Computed values

IrBiAs (P21/c)
functional: r²SCAN shifted to the HSE06 gap
refractive index in the long-wavelength limit: 5.15
ion-clamped dielectric constant: 26.5
n(589 nm): 4.66
optical anisotropy Δn in the long-wavelength limit: 0.967
birefringence at a wavelength of 589 nm: 0.820
absorption threshold for vertical transitions at α = 1 μm⁻¹: 0.64 eV